Relaxed structures from a DFT study of these cases:
- a 2-atom Rh cluster on α-cristobalite SiO2(101) with 4.9 NH2 per nm²
- a single Rh adatom on α-cristobalite SiO2(101) with 4.9 NH2 per nm²
- a 3-atom Rh cluster on α-cristobalite SiO2(101) with 4.9 NH2 per nm²
- a 4-atom Rh cluster on α-cristobalite SiO2(101) with 4.9 NH2 per nm²
- a 5-atom Rh cluster on α-cristobalite SiO2(101) with 4.9 NH2 per nm²
- a 6-atom Rh cluster on α-cristobalite SiO2(101) with 4.9 NH2 per nm²

They can include metastable forms and reference structures, such as a clean host or a free molecule. Learned potentials proposed many of the starting structures, and made any amorphous part.

A slab (H24N8O56RhSi32, net moment 1 μB), relaxed in r2SCAN+rVV10 with the first 40 atoms held:
121
Lattice="12.8567 0 0 -2.0524 12.6918 0 0 0 27.6" pbc="T T F"
H 7.08 2.814 2
H 3.353 5.987 2
H -0.375 9.16 2
H 8.755 12.333 2
H 1.73 0.184 2.474
H 10.859 3.357 2.474
H 7.132 6.53 2.474
H 3.405 9.703 2.474
O 5.86 1.102 3.332
O 2.133 4.275 3.332
O 11.262 7.448 3.332
O 7.535 10.621 3.332
Si 6.589 2.542 3.355
Si 2.862 5.715 3.355
Si -0.866 8.888 3.355
Si 8.264 12.061 3.355
Si 2.254 0.294 3.843
O 9.267 0.518 3.774
Si 11.383 3.467 3.843
O 5.539 3.691 3.774
Si 7.656 6.64 3.843
O 1.812 6.864 3.774
Si 3.929 9.813 3.843
O 10.941 10.037 3.774
O 0 2.816 3.898
O 9.129 5.989 3.898
O 5.402 9.162 3.898
O 1.675 12.335 3.898
Si 5.232 0.017 4.345
O 2.383 1.84 4.29
Si 1.505 3.19 4.345
O 11.512 5.013 4.29
Si 10.634 6.363 4.345
O 7.785 8.186 4.29
Si 6.907 9.536 4.345
O 4.058 11.359 4.29
O 7.806 2.578 4.414
O 4.078 5.75 4.414
O 0.351 8.923 4.414
O 9.48 12.096 4.414
Si 9.099 1.717 4.849
Si 5.373 4.892 4.848
Si 1.652 8.069 4.842
O 10.407 2.671 4.869
O 6.682 5.842 4.867
O 2.955 9.021 4.866
Si 10.778 11.24 4.855
O -0.773 12.193 4.864
O 5.289 0.659 5.821
O 1.54 3.823 5.833
O 6.96 10.165 5.828
O 10.678 6.95 5.852
O 8.863 1.124 6.332
O 5.126 4.329 6.341
O 1.459 7.492 6.335
O 10.588 10.687 6.36
Si 4.703 0.397 7.294
O 0.195 2.142 7.32
Si 0.987 3.549 7.318
Si 10.103 6.757 7.346
O 5.661 8.454 7.327
Si 6.382 9.903 7.307
O 1.858 11.681 7.294
O 9.295 5.358 7.426
O 3.679 1.585 7.663
O -0.023 4.735 7.749
O 9.118 7.979 7.688
O 5.308 11.057 7.653
Si 9.461 1.256 7.826
O 7.247 3.809 7.804
Si 5.772 4.45 7.816
Si 2.07 7.685 7.818
O 10.953 0.644 7.858
O 3.534 7.016 7.921
Si -1.689 10.841 7.865
O -0.212 10.192 7.957
O 9.546 2.799 8.305
O 5.881 5.989 8.319
O 2.185 9.235 8.253
O -1.575 12.395 8.325
O 5.899 0.395 8.381
Si 12.442 1.055 8.356
O 2.193 3.576 8.394
Si 8.729 4.191 8.398
O 11.334 6.793 8.419
Si 5.053 7.384 8.376
O 7.574 9.971 8.395
Si 1.309 10.595 8.358
Si 3.5 2.714 8.813
Si -0.204 5.928 8.816
O 1.068 6.93 8.835
Si 8.874 9.107 8.844
Si 5.136 12.195 8.801
O 8.516 0.433 8.851
O 4.826 3.646 8.865
O 10.186 10.062 8.881
N 12.496 1.744 9.926
N 5.222 8.038 9.942
N 1.517 11.247 9.924
H 11.862 2.54 10.042
N 8.44 4.754 10.038
H 7.889 5.609 10.092
H 5.051 9.034 10.064
H 1.293 12.229 10.054
N 3.231 2.014 10.341
N 4.88 11.481 10.324
Rh 10.48 5.059 10.352
N 8.566 8.48 10.383
N -0.292 5.317 10.452
H 0.219 4.448 10.58
H 7.599 8.243 10.573
H 3.913 11.402 10.618
H 12.33 1.099 10.688
H 2.274 1.979 10.665
H 8.012 4.068 10.653
H 4.836 7.526 10.721
H 1.16 10.712 10.703
H 9.204 7.806 10.792
H 3.882 2.161 11.094
H 5.498 11.692 11.09
H 0.007 5.968 11.172

A slab (H24N8O56RhSi32, net moment 1 μB), relaxed in r2SCAN+rVV10 with the first 40 atoms held:
121
Lattice="12.8567 0 0 -2.0524 12.6918 0 0 0 27.6" pbc="T T F"
H 7.08 2.814 2
H 3.353 5.987 2
H -0.375 9.16 2
H 8.755 12.333 2
H 1.73 0.184 2.474
H 10.859 3.357 2.474
H 7.132 6.53 2.474
H 3.405 9.703 2.474
O 5.86 1.102 3.332
O 2.133 4.275 3.332
O 11.262 7.448 3.332
O 7.535 10.621 3.332
Si 6.589 2.542 3.355
Si 2.862 5.715 3.355
Si -0.866 8.888 3.355
Si 8.264 12.061 3.355
Si 2.254 0.294 3.843
O 9.267 0.518 3.774
Si 11.383 3.467 3.843
O 5.539 3.691 3.774
Si 7.656 6.64 3.843
O 1.812 6.864 3.774
Si 3.929 9.813 3.843
O 10.941 10.037 3.774
O 0 2.816 3.898
O 9.129 5.989 3.898
O 5.402 9.162 3.898
O 1.675 12.335 3.898
Si 5.232 0.017 4.345
O 2.383 1.84 4.29
Si 1.505 3.19 4.345
O 11.512 5.013 4.29
Si 10.634 6.363 4.345
O 7.785 8.186 4.29
Si 6.907 9.536 4.345
O 4.058 11.359 4.29
O 7.806 2.578 4.414
O 4.078 5.75 4.414
O 0.351 8.923 4.414
O 9.48 12.096 4.414
Si 9.106 1.722 4.847
Si 5.375 4.89 4.845
O 10.409 2.677 4.866
O 6.678 5.847 4.867
Si 1.649 8.063 4.85
O 2.954 9.018 4.867
Si 10.778 11.238 4.853
O -0.774 12.192 4.865
O 5.281 0.67 5.82
O 1.556 3.838 5.818
O 10.676 7.014 5.821
O 6.874 10.159 5.836
O 8.926 1.155 6.349
O 5.173 4.276 6.326
O 1.47 7.456 6.338
O 10.57 10.676 6.353
Si 4.687 0.427 7.298
O 0.229 2.177 7.34
Si 0.988 3.602 7.304
O 9.308 5.366 7.311
Si 10.105 6.774 7.307
O 1.886 11.694 7.307
Si 6.4 9.963 7.365
O 5.683 8.518 7.507
O 3.658 1.616 7.665
O -0.047 4.785 7.664
O 9.098 7.963 7.712
Si 9.539 1.351 7.834
Si 5.797 4.447 7.805
Si 2.051 7.656 7.834
Si -1.653 10.839 7.837
O 5.363 11.143 7.77
O 7.268 3.791 7.899
O -0.175 10.214 7.875
O 11.001 0.69 7.953
O 3.531 7.011 7.968
O 5.948 6.014 8.177
O 2.186 9.213 8.208
O 9.667 2.906 8.263
Si 8.765 4.248 8.343
O 7.697 10.089 8.309
O -1.545 12.39 8.284
O 5.899 0.485 8.375
Si 12.523 1.076 8.383
O 2.204 3.652 8.368
O 11.312 6.78 8.38
Si 5.047 7.341 8.404
Si 1.332 10.578 8.355
Si 3.492 2.764 8.802
Si -0.236 5.924 8.806
Si 8.911 9.147 8.808
Si 5.163 12.361 8.823
O 8.533 0.606 8.863
O 4.816 3.706 8.861
O 1.075 6.878 8.867
O 10.266 10.032 8.881
N 8.908 4.901 9.917
N -0.124 1.713 9.951
N 1.448 11.083 9.966
H -0.328 2.696 10.104
H 8.592 5.857 10.05
N 5.087 7.682 10.121
H 1.287 12.044 10.234
N 3.263 2.061 10.338
N -0.483 5.207 10.333
N 8.466 8.504 10.329
Rh 4.941 9.769 10.359
H 2.174 10.639 10.519
N 4.897 11.876 10.48
H 2.294 1.874 10.575
H 11.402 5.106 10.605
H 4.326 7.224 10.618
H 5.961 7.389 10.555
H 12.426 1.162 10.74
H 8.613 4.331 10.697
H 7.683 9.002 10.756
H 4.006 12.195 10.849
H 9.197 8.353 11.01
H 3.75 2.468 11.121
H 0.081 5.517 11.108
H 5.636 12.164 11.114

A slab (H24N8O56RhSi32, net moment 1 μB), relaxed in r2SCAN+rVV10 with the first 40 atoms held:
121
Lattice="12.8567 0 0 -2.0524 12.6918 0 0 0 27.6" pbc="T T F"
H 7.08 2.814 2
H 3.353 5.987 2
H -0.375 9.16 2
H 8.755 12.333 2
H 1.73 0.184 2.474
H 10.859 3.357 2.474
H 7.132 6.53 2.474
H 3.405 9.703 2.474
O 5.86 1.102 3.332
O 2.133 4.275 3.332
O 11.262 7.448 3.332
O 7.535 10.621 3.332
Si 6.589 2.542 3.355
Si 2.862 5.715 3.355
Si -0.866 8.888 3.355
Si 8.264 12.061 3.355
Si 2.254 0.294 3.843
O 9.267 0.518 3.774
Si 11.383 3.467 3.843
O 5.539 3.691 3.774
Si 7.656 6.64 3.843
O 1.812 6.864 3.774
Si 3.929 9.813 3.843
O 10.941 10.037 3.774
O 0 2.816 3.898
O 9.129 5.989 3.898
O 5.402 9.162 3.898
O 1.675 12.335 3.898
Si 5.232 0.017 4.345
O 2.383 1.84 4.29
Si 1.505 3.19 4.345
O 11.512 5.013 4.29
Si 10.634 6.363 4.345
O 7.785 8.186 4.29
Si 6.907 9.536 4.345
O 4.058 11.359 4.29
O 7.806 2.578 4.414
O 4.078 5.75 4.414
O 0.351 8.923 4.414
O 9.48 12.096 4.414
Si 5.374 4.888 4.844
Si 9.105 1.721 4.851
O 10.409 2.675 4.866
O 6.678 5.846 4.867
Si 1.651 8.065 4.854
O 2.955 9.021 4.867
Si 10.778 11.239 4.852
O -0.774 12.193 4.865
O 5.275 0.685 5.81
O 1.551 3.837 5.819
O 10.675 7.009 5.824
O 6.88 10.159 5.834
O 5.166 4.262 6.318
O 8.919 1.159 6.356
O 1.485 7.483 6.354
O 10.572 10.677 6.352
Si 4.682 0.453 7.287
O 0.203 2.193 7.345
Si 0.972 3.614 7.302
O 9.298 5.368 7.319
Si 10.094 6.777 7.306
O 1.873 11.72 7.298
Si 6.391 9.972 7.36
O 5.677 8.525 7.501
O 3.652 1.639 7.656
O -0.053 4.809 7.65
O 9.091 7.975 7.698
O 5.354 11.16 7.732
Si 9.517 1.348 7.848
Si 5.785 4.45 7.797
Si -1.662 10.849 7.839
O 7.255 3.792 7.904
Si 2.046 7.686 7.861
O -0.183 10.223 7.896
O 10.983 0.692 7.968
O 3.524 7.045 8.022
O 5.937 6.021 8.138
O 9.647 2.904 8.278
O 2.161 9.241 8.259
O 7.688 10.099 8.308
O -1.558 12.403 8.281
O 5.9 0.511 8.351
Si 12.505 1.086 8.386
O 2.183 3.662 8.372
Si 8.75 4.251 8.35
O 11.294 6.788 8.388
Si 5.057 7.352 8.417
Si 1.324 10.62 8.356
Si 3.476 2.781 8.799
Si -0.248 5.936 8.803
Si 8.901 9.153 8.8
Si 5.143 12.353 8.81
O 8.514 0.597 8.879
O 4.8 3.723 8.861
O 1.055 6.899 8.876
O 10.256 10.041 8.881
N 8.89 4.909 9.922
N 1.513 11.265 9.912
N -0.139 1.723 9.956
H 8.583 5.869 10.049
H -0.349 2.706 10.102
N 5.174 7.636 10.14
H 1.175 12.191 10.142
N 3.226 2.075 10.329
N -0.495 5.204 10.324
N 8.467 8.492 10.317
Rh 4.991 9.714 10.365
N 4.817 11.819 10.438
H 6.071 7.346 10.524
H 2.252 1.951 10.587
H 11.393 5.107 10.602
H 12.392 1.176 10.74
H 8.583 4.345 10.702
H 4.441 7.162 10.662
H 1.571 10.657 10.713
H 3.852 11.998 10.712
H 7.695 8.991 10.765
H 9.208 8.323 10.983
H 3.774 2.399 11.11
H 0.084 5.485 11.099
H 5.449 12.189 11.139

A slab (H24N8O56RhSi32, net moment 1 μB), relaxed in r2SCAN+rVV10 with the first 40 atoms held:
121
Lattice="12.8567 0 0 -2.0524 12.6918 0 0 0 27.6" pbc="T T F"
H 7.08 2.814 2
H 3.353 5.987 2
H -0.375 9.16 2
H 8.755 12.333 2
H 1.73 0.184 2.474
H 10.859 3.357 2.474
H 7.132 6.53 2.474
H 3.405 9.703 2.474
O 5.86 1.102 3.332
O 2.133 4.275 3.332
O 11.262 7.448 3.332
O 7.535 10.621 3.332
Si 6.589 2.542 3.355
Si 2.862 5.715 3.355
Si -0.866 8.888 3.355
Si 8.264 12.061 3.355
Si 2.254 0.294 3.843
O 9.267 0.518 3.774
Si 11.383 3.467 3.843
O 5.539 3.691 3.774
Si 7.656 6.64 3.843
O 1.812 6.864 3.774
Si 3.929 9.813 3.843
O 10.941 10.037 3.774
O 0 2.816 3.898
O 9.129 5.989 3.898
O 5.402 9.162 3.898
O 1.675 12.335 3.898
Si 5.232 0.017 4.345
O 2.383 1.84 4.29
Si 1.505 3.19 4.345
O 11.512 5.013 4.29
Si 10.634 6.363 4.345
O 7.785 8.186 4.29
Si 6.907 9.536 4.345
O 4.058 11.359 4.29
O 7.806 2.578 4.414
O 4.078 5.75 4.414
O 0.351 8.923 4.414
O 9.48 12.096 4.414
Si 9.099 1.718 4.849
Si 5.373 4.893 4.848
Si 1.652 8.069 4.842
O 10.407 2.67 4.868
O 6.681 5.843 4.866
O 2.955 9.021 4.865
Si 10.779 11.24 4.855
O -0.773 12.193 4.863
O 5.285 0.655 5.822
O 1.541 3.821 5.832
O 6.957 10.16 5.829
O 10.679 6.951 5.851
O 8.858 1.131 6.333
O 5.131 4.328 6.341
O 1.459 7.495 6.336
O 10.587 10.692 6.362
Si 4.696 0.392 7.294
O 0.193 2.135 7.312
Si 0.981 3.542 7.314
Si 10.09 6.753 7.339
O 5.645 8.453 7.327
Si 6.371 9.899 7.306
O 1.854 11.675 7.295
O 9.279 5.356 7.408
O 5.301 11.059 7.647
O 3.67 1.58 7.661
O -0.035 4.726 7.736
O 9.11 7.979 7.68
Si 9.45 1.261 7.829
O 7.247 3.81 7.818
Si 5.773 4.447 7.818
Si 2.057 7.682 7.824
O 10.941 0.646 7.856
O 3.521 7.015 7.938
Si -1.7 10.843 7.87
O -0.223 10.197 7.97
O 9.537 2.799 8.32
O 5.871 5.988 8.32
O 2.167 9.231 8.268
O -1.591 12.396 8.337
O 5.888 0.392 8.384
Si 12.43 1.057 8.353
O 2.183 3.571 8.394
Si 8.732 4.202 8.411
O 11.313 6.778 8.424
Si 5.042 7.382 8.379
O 7.559 9.963 8.398
Si 1.3 10.596 8.366
O 8.506 0.432 8.85
Si 3.494 2.711 8.808
Si -0.219 5.916 8.806
O 1.048 6.921 8.83
Si 8.862 9.102 8.84
Si 5.128 12.192 8.799
O 4.818 3.643 8.86
O 10.171 10.061 8.879
N 12.475 1.766 9.917
N 5.22 8.04 9.945
N 1.511 11.257 9.927
H 11.834 2.559 10.01
N 8.408 4.798 10.036
H 1.307 12.246 10.047
H 7.855 5.653 10.062
H 5.059 9.037 10.062
N 3.228 2.01 10.338
Rh 10.449 5.069 10.319
N 4.873 11.472 10.319
N -0.315 5.286 10.432
N 8.559 8.464 10.376
H 0.187 4.411 10.553
H 7.591 8.23 10.567
H 3.907 11.392 10.612
H 12.294 1.131 10.685
H 2.271 1.974 10.661
H 7.975 4.128 10.664
H 4.82 7.537 10.723
H 1.136 10.738 10.708
H 9.194 7.782 10.775
H 3.875 2.169 11.092
H 5.492 11.678 11.086
H -0.022 5.924 11.165

A slab (H24N8O56RhSi32, net moment 1 μB), relaxed in PBEsol with the first 40 atoms held:
121
Lattice="12.8567 0 0 -2.0524 12.6918 0 0 0 27.6" pbc="T T F"
H 7.08 2.814 2
H 3.353 5.987 2
H -0.375 9.16 2
H 8.755 12.333 2
H 1.73 0.184 2.474
H 10.859 3.357 2.474
H 7.132 6.53 2.474
H 3.405 9.703 2.474
O 5.86 1.102 3.332
O 2.133 4.275 3.332
O 11.262 7.448 3.332
O 7.535 10.621 3.332
Si 6.589 2.542 3.355
Si 2.862 5.715 3.355
Si -0.866 8.888 3.355
Si 8.264 12.061 3.355
Si 2.254 0.294 3.843
O 9.267 0.518 3.774
Si 11.383 3.467 3.843
O 5.539 3.691 3.774
Si 7.656 6.64 3.843
O 1.812 6.864 3.774
Si 3.929 9.813 3.843
O 10.941 10.037 3.774
O 0 2.816 3.898
O 9.129 5.989 3.898
O 5.402 9.162 3.898
O 1.675 12.335 3.898
Si 5.232 0.017 4.345
O 2.383 1.84 4.29
Si 1.505 3.19 4.345
O 11.512 5.013 4.29
Si 10.634 6.363 4.345
O 7.785 8.186 4.29
Si 6.907 9.536 4.345
O 4.058 11.359 4.29
O 7.806 2.578 4.414
O 4.078 5.75 4.414
O 0.351 8.923 4.414
O 9.48 12.096 4.414
Si 9.1 1.717 4.865
O 10.415 2.668 4.884
Si 5.378 4.891 4.864
O 6.687 5.846 4.881
Si 1.655 8.068 4.857
O 2.962 9.023 4.882
Si 10.781 11.24 4.87
O -0.766 12.194 4.88
O 5.279 0.647 5.834
O 1.544 3.809 5.846
O 6.952 10.151 5.841
O 10.68 6.955 5.86
O 8.839 1.155 6.364
O 5.149 4.341 6.374
O 1.459 7.507 6.366
O 10.59 10.71 6.393
Si 4.674 0.394 7.308
O 0.16 2.126 7.332
Si 0.958 3.535 7.325
Si 10.052 6.748 7.34
O 5.599 8.452 7.349
Si 6.341 9.897 7.316
O 1.822 11.674 7.328
O 9.238 5.347 7.38
O 5.267 11.072 7.627
O 3.643 1.595 7.65
O -0.073 4.73 7.711
O 9.075 7.989 7.673
O 10.902 0.64 7.904
Si 9.41 1.275 7.879
O 7.245 3.815 7.923
Si 5.771 4.46 7.873
Si 2.02 7.69 7.88
Si -1.733 10.86 7.924
O 3.484 7.016 8.037
O -0.254 10.212 8.067
O 2.133 9.238 8.349
O 5.858 0.406 8.415
Si 12.387 1.076 8.405
O 9.521 2.804 8.417
O 2.144 3.575 8.433
O 5.851 6.004 8.395
Si 5.017 7.404 8.448
O 7.517 9.973 8.428
Si 1.279 10.62 8.439
O -1.626 12.412 8.421
Si 8.751 4.247 8.497
O 11.255 6.775 8.465
Si 3.469 2.707 8.825
Si -0.27 5.891 8.817
Si 5.092 12.177 8.814
O 8.469 0.426 8.901
O 4.787 3.654 8.903
O 0.99 6.916 8.871
Si 8.82 9.092 8.86
O 10.127 10.064 8.922
N 12.416 1.822 9.962
H 11.713 2.581 10.031
H 7.82 5.832 10.019
N 5.236 8.095 10.002
N 1.536 11.305 9.992
N 8.363 4.959 10.082
H 5.073 9.111 10.094
H 1.353 12.315 10.092
N 3.201 1.953 10.344
Rh 10.394 5.121 10.274
N 4.802 11.389 10.308
N -0.384 5.206 10.426
N 8.493 8.43 10.386
H 0.077 4.291 10.513
H 3.799 11.328 10.533
H 2.225 1.946 10.649
H 7.499 8.233 10.555
H 12.254 1.178 10.739
H 7.903 4.34 10.756
H 4.817 7.609 10.794
H 9.108 7.704 10.768
H 1.132 10.807 10.784
H 3.826 2.181 11.114
H 5.355 11.663 11.117
H -0.066 5.809 11.192

A slab (H24N8O56RhSi32, net moment 1 μB), relaxed in rev-vdW-DF2 with the first 40 atoms held:
121
Lattice="12.8567 0 0 -2.0524 12.6918 0 0 0 27.6" pbc="T T F"
H 7.08 2.814 2
H 3.353 5.987 2
H -0.375 9.16 2
H 8.755 12.333 2
H 1.73 0.184 2.474
H 10.859 3.357 2.474
H 7.132 6.53 2.474
H 3.405 9.703 2.474
O 5.86 1.102 3.332
O 2.133 4.275 3.332
O 11.262 7.448 3.332
O 7.535 10.621 3.332
Si 6.589 2.542 3.355
Si 2.862 5.715 3.355
Si -0.866 8.888 3.355
Si 8.264 12.061 3.355
Si 2.254 0.294 3.843
O 9.267 0.518 3.774
Si 11.383 3.467 3.843
O 5.539 3.691 3.774
Si 7.656 6.64 3.843
O 1.812 6.864 3.774
Si 3.929 9.813 3.843
O 10.941 10.037 3.774
O 0 2.816 3.898
O 9.129 5.989 3.898
O 5.402 9.162 3.898
O 1.675 12.335 3.898
Si 5.232 0.017 4.345
O 2.383 1.84 4.29
Si 1.505 3.19 4.345
O 11.512 5.013 4.29
Si 10.634 6.363 4.345
O 7.785 8.186 4.29
Si 6.907 9.536 4.345
O 4.058 11.359 4.29
O 7.806 2.578 4.414
O 4.078 5.75 4.414
O 0.351 8.923 4.414
O 9.48 12.096 4.414
Si 9.099 1.713 4.868
O 10.415 2.671 4.895
Si 5.375 4.888 4.868
O 6.689 5.844 4.893
Si 1.653 8.065 4.861
O 2.963 9.022 4.892
Si 10.779 11.236 4.874
O -0.765 12.194 4.89
O 5.285 0.662 5.834
O 1.54 3.827 5.844
O 6.955 10.169 5.839
O 10.68 6.96 5.862
O 8.847 1.116 6.358
O 5.127 4.315 6.369
O 1.447 7.482 6.362
O 10.577 10.676 6.387
Si 4.684 0.398 7.312
O 0.186 2.125 7.335
Si 0.969 3.547 7.332
O 5.64 8.444 7.348
Si 6.358 9.906 7.321
O 1.847 11.666 7.318
O 9.269 5.348 7.423
Si 10.075 6.758 7.355
O 3.639 1.588 7.67
O -0.07 4.73 7.748
O 9.078 7.985 7.697
O 5.267 11.064 7.655
O 10.946 0.599 7.883
Si 9.453 1.242 7.862
O 7.261 3.77 7.856
Si 5.785 4.43 7.855
Si 2.06 7.665 7.858
Si -1.695 10.823 7.903
O 3.524 6.972 7.966
O -0.218 10.15 7.997
O 2.2 9.22 8.31
O 5.873 0.417 8.421
Si 12.434 1.039 8.39
O 9.573 2.787 8.362
O 2.167 3.598 8.432
O 5.902 5.978 8.365
Si 5.047 7.37 8.418
O 7.542 9.993 8.431
Si 1.306 10.582 8.405
O -1.558 12.383 8.377
Si 8.751 4.194 8.462
O 11.292 6.803 8.466
Si 3.476 2.711 8.843
Si -0.242 5.914 8.841
Si 5.108 12.189 8.834
O 8.503 0.421 8.902
O 4.819 3.634 8.911
O 1.044 6.913 8.881
Si 8.84 9.106 8.877
O 10.172 10.051 8.933
N 12.471 1.745 9.968
N 5.216 8.034 9.993
N 1.508 11.246 9.978
H 11.811 2.534 10.066
N 8.383 4.791 10.094
H 7.825 5.654 10.113
H 5.034 9.038 10.111
H 1.288 12.241 10.1
N 3.196 1.983 10.371
Rh 10.419 5.058 10.366
N 8.521 8.465 10.418
N 4.838 11.441 10.351
N -0.347 5.266 10.472
H 0.163 4.382 10.587
H 7.542 8.233 10.599
H 3.856 11.37 10.628
H 12.295 1.092 10.734
H 2.224 1.959 10.682
H 7.944 4.112 10.724
H 4.808 7.517 10.771
H 9.16 7.785 10.835
H 1.123 10.713 10.757
H 3.834 2.166 11.14
H 5.445 11.669 11.133
H -0.039 5.902 11.216

A slab (H24N8O56Rh2Si32, net moment 2 μB), relaxed in r2SCAN+rVV10 with the first 40 atoms held:
122
Lattice="12.8567 0 0 -2.0524 12.6918 0 0 0 27.6" pbc="T T F"
H 7.08 2.814 2
H 3.353 5.987 2
H -0.375 9.16 2
H 8.755 12.333 2
H 1.73 0.184 2.474
H 10.859 3.357 2.474
H 7.132 6.53 2.474
H 3.405 9.703 2.474
O 5.86 1.102 3.332
O 2.133 4.275 3.332
O 11.262 7.448 3.332
O 7.535 10.621 3.332
Si 6.589 2.542 3.355
Si 2.862 5.715 3.355
Si -0.866 8.888 3.355
Si 8.264 12.061 3.355
Si 2.254 0.294 3.843
O 9.267 0.518 3.774
Si 11.383 3.467 3.843
O 5.539 3.691 3.774
Si 7.656 6.64 3.843
O 1.812 6.864 3.774
Si 3.929 9.813 3.843
O 10.941 10.037 3.774
O 0 2.816 3.898
O 9.129 5.989 3.898
O 5.402 9.162 3.898
O 1.675 12.335 3.898
Si 5.232 0.017 4.345
O 2.383 1.84 4.29
Si 1.505 3.19 4.345
O 11.512 5.013 4.29
Si 10.634 6.363 4.345
O 7.785 8.186 4.29
Si 6.907 9.536 4.345
O 4.058 11.359 4.29
O 7.806 2.578 4.414
O 4.078 5.75 4.414
O 0.351 8.923 4.414
O 9.48 12.096 4.414
Si 9.107 1.723 4.841
Si 10.773 11.238 4.847
O 10.41 2.676 4.867
Si 5.376 4.892 4.853
O 6.68 5.847 4.865
Si 1.647 8.062 4.853
O 2.951 9.021 4.868
O -0.771 12.185 4.87
O 1.561 3.827 5.824
O 10.694 7.014 5.818
O 6.93 10.162 5.837
O 5.275 0.607 5.853
O 8.92 1.148 6.336
O 5.185 4.307 6.345
O 1.441 7.468 6.341
O 10.502 10.684 6.34
Si 4.705 0.42 7.348
O 0.271 2.123 7.331
Si 0.989 3.574 7.307
O 9.297 5.362 7.284
Si 10.103 6.761 7.292
Si 6.386 9.909 7.333
O 5.576 8.518 7.37
O 1.862 11.704 7.446
O 3.715 1.634 7.7
O -0.084 4.728 7.656
O 9.087 7.957 7.659
Si 9.549 1.367 7.809
Si 5.786 4.478 7.84
Si 2.024 7.615 7.844
O -0.236 10.156 7.774
Si -1.71 10.809 7.814
O 5.397 11.12 7.758
O 11.004 0.683 7.919
O 7.259 3.818 7.934
O 3.513 7.006 7.925
O 9.677 2.919 8.226
Si 8.77 4.26 8.343
O 5.919 6.038 8.252
O 2.094 9.171 8.287
O -1.564 12.345 8.313
O 5.93 0.452 8.43
Si 12.521 1.052 8.378
O 2.187 3.642 8.388
O 11.296 6.749 8.38
Si 5.023 7.383 8.393
O 7.598 9.944 8.4
Si 1.233 10.527 8.359
O 8.542 0.637 8.844
Si 3.484 2.78 8.844
Si -0.264 5.867 8.804
Si 8.898 9.072 8.821
Si 5.23 12.323 8.81
O 4.809 3.718 8.877
O 1.056 6.806 8.856
O 10.219 10.014 8.878
N -0.163 1.7 9.944
N 8.962 4.905 9.91
H 8.747 5.889 10.049
N 5.191 7.938 9.999
N 1.023 11.104 10.001
H -0.329 2.695 10.075
H 0.421 11.918 10.104
N -0.513 5.147 10.325
N 8.63 8.357 10.34
H 4.521 8.642 10.334
N 3.17 2.175 10.389
Rh 3.029 11.462 10.432
N 5.094 11.741 10.455
H 2.21 1.928 10.595
H 11.376 5.066 10.616
H 5.526 10.836 10.627
H 12.324 1.182 10.728
H 8.623 4.366 10.693
H 5.209 7.202 10.695
H 7.668 8.32 10.655
H 0.732 10.39 10.669
H 3.832 1.596 10.886
H 0.091 5.401 11.091
H 9.271 8.521 11.1
H 5.42 12.379 11.176
Rh 3.055 9.835 12.092

A slab (H24N8O56Rh2Si32), relaxed in r2SCAN+rVV10 with the first 40 atoms held:
122
Lattice="12.8567 0 0 -2.0524 12.6918 0 0 0 27.6" pbc="T T F"
H 7.08 2.814 2
H 3.353 5.987 2
H -0.375 9.16 2
H 8.755 12.333 2
H 1.73 0.184 2.474
H 10.859 3.357 2.474
H 7.132 6.53 2.474
H 3.405 9.703 2.474
O 5.86 1.102 3.332
O 2.133 4.275 3.332
O 11.262 7.448 3.332
O 7.535 10.621 3.332
Si 6.589 2.542 3.355
Si 2.862 5.715 3.355
Si -0.866 8.888 3.355
Si 8.264 12.061 3.355
Si 2.254 0.294 3.843
O 9.267 0.518 3.774
Si 11.383 3.467 3.843
O 5.539 3.691 3.774
Si 7.656 6.64 3.843
O 1.812 6.864 3.774
Si 3.929 9.813 3.843
O 10.941 10.037 3.774
O 0 2.816 3.898
O 9.129 5.989 3.898
O 5.402 9.162 3.898
O 1.675 12.335 3.898
Si 5.232 0.017 4.345
O 2.383 1.84 4.29
Si 1.505 3.19 4.345
O 11.512 5.013 4.29
Si 10.634 6.363 4.345
O 7.785 8.186 4.29
Si 6.907 9.536 4.345
O 4.058 11.359 4.29
O 7.806 2.578 4.414
O 4.078 5.75 4.414
O 0.351 8.923 4.414
O 9.48 12.096 4.414
Si 9.102 1.721 4.845
Si 1.649 8.069 4.842
O 10.411 2.669 4.87
Si 5.375 4.903 4.855
O 6.698 5.825 4.864
O 2.947 9.026 4.863
Si 10.776 11.237 4.855
O -0.776 12.194 4.864
O 5.236 0.628 5.84
O 1.516 3.802 5.842
O 10.78 6.953 5.834
O 6.977 10.139 5.838
O 8.854 1.178 6.346
O 1.414 7.496 6.33
O 5.134 4.418 6.386
O 10.567 10.677 6.351
O 5.521 8.364 7.042
Si 4.6 0.387 7.298
O 0.136 2.128 7.344
Si 0.915 3.545 7.31
O 9.361 5.307 7.277
Si 10.113 6.752 7.277
Si 6.236 9.81 7.251
O 1.691 11.707 7.328
O 9.168 8.029 7.487
O 5.251 11.107 7.454
O 3.635 1.631 7.655
O -0.114 4.729 7.705
Si 2.015 7.691 7.816
Si 9.391 1.315 7.859
Si 5.673 4.568 7.899
O 3.498 7.113 7.917
Si 11.022 10.795 7.898
O 10.871 0.697 7.977
O 7.152 3.923 7.982
O -0.353 10.162 8.081
O 9.474 2.868 8.343
Si 8.681 4.285 8.324
O 2.056 9.245 8.279
O 5.791 0.339 8.398
Si 12.396 1.048 8.395
O 2.097 3.586 8.413
O 7.457 9.963 8.402
Si 1.178 10.599 8.398
O -1.694 12.353 8.356
O 5.801 6.091 8.466
O 11.231 6.746 8.466
Si 4.995 7.579 8.47
Si 5.076 12.155 8.666
O 8.393 0.471 8.826
Si 3.423 2.744 8.814
Si -0.272 5.91 8.798
O 1.008 6.894 8.818
Si 8.714 8.932 8.774
O 9.968 10.034 8.845
O 4.708 3.727 8.891
Rh 7.419 7.007 9.623
Rh 5.936 9.126 9.773
N 8.705 5.098 9.864
N 12.563 1.711 9.972
N 1.457 11.248 9.959
H 12.07 2.586 10.12
N 4.912 11.241 10.14
H 1.323 12.248 10.083
H 9.646 5.32 10.183
N 3.182 2.004 10.333
N -0.512 5.177 10.34
N 4.494 7.779 10.295
H 3.929 11.05 10.339
N 8.84 8.244 10.425
H 3.569 8.111 10.542
H 2.213 1.902 10.613
H 0.239 4.546 10.599
H 8.242 4.598 10.617
H 12.329 1.08 10.727
H 9.753 7.86 10.66
H 1.055 10.757 10.744
H 4.818 7.088 10.962
H 5.317 11.674 10.961
H 3.765 2.274 11.109
H -0.641 5.821 11.11
H 8.508 8.805 11.202
